Calculated properties

G0W0@ωB97X-D3(BJ)//ωB97X-D3(BJ) run on gaseous AlOI, name: iodooxoaluminium finished: ionization energy of occupied level 1, counted from the highest, degenerate levels grouped = 10.0 eV
G0W0@ωB97X-D3(BJ)//ωB97X-D3(BJ) run on gaseous CoCl(tmeda), name: chloro(tetramethylethylenediamine)cobalt (remark: not checked against measurements) finished: ionization energy of occupied level 1, counted from the highest, degenerate levels grouped = 5.5 eV, ionization energy of occupied level 2, counted from the highest, degenerate levels grouped = 5.8 eV, ionization energy of occupied level 3, counted from the highest, degenerate levels grouped = 6.0 eV, ionization energy of occupied level 4, counted from the highest, degenerate levels grouped = 6.7 eV, ionization energy of occupied level 5, counted from the highest, degenerate levels grouped = 7.2 eV, ionization energy of occupied level 6, counted from the highest, degenerate levels grouped = 7.4 eV
G0W0@ωB97X-D3(BJ)//ωB97X-D3(BJ) run on gaseous GeF4(OMe2), name: (dimethyl ether)tetrafluorogermanium finished: ionization energy of occupied level 1, counted from the highest, degenerate levels grouped = 12.2 eV, ionization energy of occupied level 2, counted from the highest, degenerate levels grouped = 14.0 eV, ionization energy of occupied level 3, counted from the highest, degenerate levels grouped = 14.4 eV, ionization energy of occupied level 4, counted from the highest, degenerate levels grouped = 14.7 eV, ionization energy of occupied level 5, counted from the highest, degenerate levels grouped = 15.1 eV, ionization energy of occupied level 6, counted from the highest, degenerate levels grouped = 15.5 eV
G0W0@ωB97X-D3(BJ)//ωB97X-D3(BJ) run on gaseous SiO(OH)2, name: dihydroxooxosilicon finished: ionization energy of occupied level 1, counted from the highest, degenerate levels grouped = 11.2 eV, ionization energy of occupied level 2, counted from the highest, degenerate levels grouped = 11.5 eV, ionization energy of occupied level 3, counted from the highest, degenerate levels grouped = 12.8 eV, ionization energy of occupied level 4, counted from the highest, degenerate levels grouped = 13.8 eV, ionization energy of occupied level 5, counted from the highest, degenerate levels grouped = 15.0 eV, ionization energy of occupied level 6, counted from the highest, degenerate levels grouped = 15.2 eV
G0W0@ωB97X-D3(BJ)//ωB97X-D3(BJ) run on gaseous Co(SiCl3)(CO)2, name: dicarbonyl(trichlorosilyl)cobalt (remark: not checked against measurements; a ground state's spin is unsure) finished: ionization energy of occupied level 1, counted from the highest, degenerate levels grouped = 8.4 eV, ionization energy of occupied level 2, counted from the highest, degenerate levels grouped = 8.9 eV, ionization energy of occupied level 3, counted from the highest, degenerate levels grouped = 9.0 eV, ionization energy of occupied level 4, counted from the highest, degenerate levels grouped = 9.3 eV, ionization energy of occupied level 5, counted from the highest, degenerate levels grouped = 10.5 eV, ionization energy of occupied level 6, counted from the highest, degenerate levels grouped = 10.7 eV
G0W0@ωB97X-D3(BJ)//ωB97X-D3(BJ) run on gaseous CFBr2I, name: dibromofluoroiodomethane finished: ionization energy of occupied level 1, counted from the highest, degenerate levels grouped = 10.0 eV, ionization energy of occupied level 2, counted from the highest, degenerate levels grouped = 10.3 eV, ionization energy of occupied level 3, counted from the highest, degenerate levels grouped = 10.9 eV, ionization energy of occupied level 4, counted from the highest, degenerate levels grouped = 11.3 eV, ionization energy of occupied level 5, counted from the highest, degenerate levels grouped = 11.5 eV, ionization energy of occupied level 6, counted from the highest, degenerate levels grouped = 12.0 eV
G0W0@ωB97X-D3(BJ)//ωB97X-D3(BJ) run on gaseous InH(NH2)2, name: diamidohydridoindium finished: ionization energy of occupied level 1, counted from the highest, degenerate levels grouped = 9.0 eV
G0W0@ωB97X-D3(BJ)//ωB97X-D3(BJ) run on gaseous SeOBr, name: bromooxoselenium (remark: not checked against measurements) finished: ionization energy of occupied level 1, counted from the highest, degenerate levels grouped = 9.5 eV, ionization energy of occupied level 2, counted from the highest, degenerate levels grouped = 11.1 eV, ionization energy of occupied level 3, counted from the highest, degenerate levels grouped = 11.1 eV, ionization energy of occupied level 4, counted from the highest, degenerate levels grouped = 11.3 eV, ionization energy of occupied level 5, counted from the highest, degenerate levels grouped = 11.4 eV, ionization energy of occupied level 6, counted from the highest, degenerate levels grouped = 11.8 eV
G0W0@ωB97X-D3(BJ)//ωB97X-D3(BJ) run on gaseous PtCl2, name: platinum dichloride (remark: not checked against measurements) finished: ionization energy of occupied level 1, counted from the highest, degenerate levels grouped = 10.6 eV, ionization energy of occupied level 2, counted from the highest, degenerate levels grouped = 10.9 eV, ionization energy of occupied level 3, counted from the highest, degenerate levels grouped = 11.0 eV, ionization energy of occupied level 4, counted from the highest, degenerate levels grouped = 11.0 eV, ionization energy of occupied level 5, counted from the highest, degenerate levels grouped = 11.9 eV, ionization energy of occupied level 6, counted from the highest, degenerate levels grouped = 12.0 eV
G0W0@ωB97X-D3(BJ)//ωB97X-D3(BJ) run on gaseous SiCl3(NSi2H6), name: trichloro(disilylamino)silane finished: ionization energy of occupied level 1, counted from the highest, degenerate levels grouped = 10.6 eV, ionization energy of occupied level 2, counted from the highest, degenerate levels grouped = 11.9 eV, ionization energy of occupied level 3, counted from the highest, degenerate levels grouped = 12.1 eV, ionization energy of occupied level 4, counted from the highest, degenerate levels grouped = 12.7 eV, ionization energy of occupied level 5, counted from the highest, degenerate levels grouped = 12.8 eV, ionization energy of occupied level 6, counted from the highest, degenerate levels grouped = 13.1 eV
G0W0@ωB97X-D3(BJ)//ωB97X-D3(BJ) run on gaseous W(CO)5(CNMe), name: pentacarbonyl(methyl isocyanide)tungsten (remark: not checked against measurements) finished: ionization energy of occupied level 1, counted from the highest, degenerate levels grouped = 7.5 eV, ionization energy of occupied level 2, counted from the highest, degenerate levels grouped = 7.7 eV, ionization energy of occupied level 3, counted from the highest, degenerate levels grouped = 13.0 eV, ionization energy of occupied level 4, counted from the highest, degenerate levels grouped = 13.1 eV, ionization energy of occupied level 5, counted from the highest, degenerate levels grouped = 13.6 eV, ionization energy of occupied level 6, counted from the highest, degenerate levels grouped = 14.9 eV
G0W0@ωB97X-D3(BJ)//ωB97X-D3(BJ) run on gaseous P(SiH3), name: (silyl)phosphorus (remark: not checked against measurements) finished: ionization energy of occupied level 1, counted from the highest, degenerate levels grouped = 9.8 eV, ionization energy of occupied level 2, counted from the highest, degenerate levels grouped = 10.2 eV, ionization energy of occupied level 3, counted from the highest, degenerate levels grouped = 11.0 eV, ionization energy of occupied level 4, counted from the highest, degenerate levels grouped = 12.8 eV, ionization energy of occupied level 5, counted from the highest, degenerate levels grouped = 13.1 eV, ionization energy of occupied level 6, counted from the highest, degenerate levels grouped = 16.2 eV
G0W0@ωB97X-D3(BJ)//ωB97X-D3(BJ) run on gaseous Rh(PF3)2, name: bis(trifluorophosphine)rhodium (remark: not checked against measurements) finished: ionization energy of occupied level 1, counted from the highest, degenerate levels grouped = 8.0 eV, ionization energy of occupied level 2, counted from the highest, degenerate levels grouped = 8.3 eV, ionization energy of occupied level 3, counted from the highest, degenerate levels grouped = 8.6 eV, ionization energy of occupied level 4, counted from the highest, degenerate levels grouped = 9.2 eV, ionization energy of occupied level 5, counted from the highest, degenerate levels grouped = 9.6 eV, ionization energy of occupied level 6, counted from the highest, degenerate levels grouped = 10.3 eV
G0W0@ωB97X-D3(BJ)//ωB97X-D3(BJ) run on gaseous SiF4(NMe3), name: tetrafluoro(trimethylamine)silicon finished: ionization energy of occupied level 1, counted from the highest, degenerate levels grouped = 11.6 eV, ionization energy of occupied level 2, counted from the highest, degenerate levels grouped = 14.0 eV, ionization energy of occupied level 3, counted from the highest, degenerate levels grouped = 14.1 eV, ionization energy of occupied level 4, counted from the highest, degenerate levels grouped = 14.9 eV, ionization energy of occupied level 5, counted from the highest, degenerate levels grouped = 15.0 eV, ionization energy of occupied level 6, counted from the highest, degenerate levels grouped = 15.2 eV
G0W0@ωB97X-D3(BJ)//ωB97X-D3(BJ) run on gaseous GaCp, name: (cyclopentadienyl)gallium finished: ionization energy of occupied level 1, counted from the highest, degenerate levels grouped = 8.9 eV
G0W0@ωB97X-D3(BJ)//ωB97X-D3(BJ) run on gaseous TeMe(NHtBu), name: (tert-butylamido)(methyl)tellurium finished: ionization energy of occupied level 1, counted from the highest, degenerate levels grouped = 7.7 eV
G0W0@ωB97X-D3(BJ)//ωB97X-D3(BJ) run on gaseous Hf(SiH3)Cl3, name: trichloro(silyl)hafnium (remark: not checked against measurements) finished: ionization energy of occupied level 1, counted from the highest, degenerate levels grouped = 9.8 eV, ionization energy of occupied level 2, counted from the highest, degenerate levels grouped = 12.2 eV, ionization energy of occupied level 3, counted from the highest, degenerate levels grouped = 12.3 eV, ionization energy of occupied level 4, counted from the highest, degenerate levels grouped = 12.7 eV, ionization energy of occupied level 5, counted from the highest, degenerate levels grouped = 12.7 eV, ionization energy of occupied level 6, counted from the highest, degenerate levels grouped = 13.0 eV
G0W0@ωB97X-D3(BJ)//ωB97X-D3(BJ) run on gaseous H2CS, name: thioformaldehyde finished: ionization energy of occupied level 1, counted from the highest, degenerate levels grouped = 9.4 eV, ionization energy of occupied level 2, counted from the highest, degenerate levels grouped = 11.8 eV, ionization energy of occupied level 3, counted from the highest, degenerate levels grouped = 14.1 eV, ionization energy of occupied level 4, counted from the highest, degenerate levels grouped = 16.2 eV, ionization energy of occupied level 5, counted from the highest, degenerate levels grouped = 19.9 eV
G0W0@ωB97X-D3(BJ)//ωB97X-D3(BJ) run on gaseous InMe(Me-amd), name: (N,N'-dimethylacetamidinato)(methyl)indium (remark: not checked against measurements) finished: ionization energy of occupied level 1, counted from the highest, degenerate levels grouped = 6.7 eV, ionization energy of occupied level 2, counted from the highest, degenerate levels grouped = 7.9 eV, ionization energy of occupied level 3, counted from the highest, degenerate levels grouped = 9.0 eV, ionization energy of occupied level 4, counted from the highest, degenerate levels grouped = 9.5 eV, ionization energy of occupied level 5, counted from the highest, degenerate levels grouped = 10.4 eV, ionization energy of occupied level 6, counted from the highest, degenerate levels grouped = 11.5 eV
G0W0@ωB97X-D3(BJ)//ωB97X-D3(BJ) run on gaseous C6F12O, name: perfluoro(2-methyl-3-pentanone) finished: ionization energy of occupied level 1, counted from the highest, degenerate levels grouped = 12.0 eV, ionization energy of occupied level 2, counted from the highest, degenerate levels grouped = 14.2 eV, ionization energy of occupied level 3, counted from the highest, degenerate levels grouped = 14.6 eV, ionization energy of occupied level 4, counted from the highest, degenerate levels grouped = 15.6 eV, ionization energy of occupied level 5, counted from the highest, degenerate levels grouped = 16.0 eV, ionization energy of occupied level 6, counted from the highest, degenerate levels grouped = 16.4 eV
G0W0@ωB97X-D3(BJ)//ωB97X-D3(BJ) run on gaseous SbF4, name: antimony tetrafluoride (remark: not checked against measurements) finished: ionization energy of occupied level 1, counted from the highest, degenerate levels grouped = 11.6 eV, ionization energy of occupied level 2, counted from the highest, degenerate levels grouped = 15.4 eV, ionization energy of occupied level 3, counted from the highest, degenerate levels grouped = 15.8 eV, ionization energy of occupied level 4, counted from the highest, degenerate levels grouped = 16.3 eV, ionization energy of occupied level 5, counted from the highest, degenerate levels grouped = 17.0 eV, ionization energy of occupied level 6, counted from the highest, degenerate levels grouped = 17.6 eV
G0W0@ωB97X-D3(BJ)//ωB97X-D3(BJ) run on gaseous TiCl, name: titanium monochloride (remark: not checked against measurements) finished: ionization energy of occupied level 1, counted from the highest, degenerate levels grouped = 7.1 eV, ionization energy of occupied level 2, counted from the highest, degenerate levels grouped = 8.0 eV, ionization energy of occupied level 3, counted from the highest, degenerate levels grouped = 10.9 eV, ionization energy of occupied level 4, counted from the highest, degenerate levels grouped = 11.1 eV, ionization energy of occupied level 5, counted from the highest, degenerate levels grouped = 11.8 eV, ionization energy of occupied level 6, counted from the highest, degenerate levels grouped = 23.3 eV
G0W0@ωB97X-D3(BJ)//ωB97X-D3(BJ) run on gaseous BH2(NEtMe), name: (ethylmethylamino)borane finished: ionization energy of occupied level 1, counted from the highest, degenerate levels grouped = 9.8 eV, ionization energy of occupied level 2, counted from the highest, degenerate levels grouped = 11.7 eV, ionization energy of occupied level 3, counted from the highest, degenerate levels grouped = 12.6 eV, ionization energy of occupied level 4, counted from the highest, degenerate levels grouped = 13.0 eV, ionization energy of occupied level 5, counted from the highest, degenerate levels grouped = 13.5 eV, ionization energy of occupied level 6, counted from the highest, degenerate levels grouped = 14.3 eV
G0W0@ωB97X-D3(BJ)//ωB97X-D3(BJ) run on gaseous Nb(SiMe3)F4, name: tetrafluoro(trimethylsilyl)niobium (remark: not checked against measurements) finished: ionization energy of occupied level 1, counted from the highest, degenerate levels grouped = 9.4 eV, ionization energy of occupied level 2, counted from the highest, degenerate levels grouped = 11.4 eV, ionization energy of occupied level 3, counted from the highest, degenerate levels grouped = 13.9 eV, ionization energy of occupied level 4, counted from the highest, degenerate levels grouped = 14.1 eV, ionization energy of occupied level 5, counted from the highest, degenerate levels grouped = 14.4 eV, ionization energy of occupied level 6, counted from the highest, degenerate levels grouped = 14.4 eV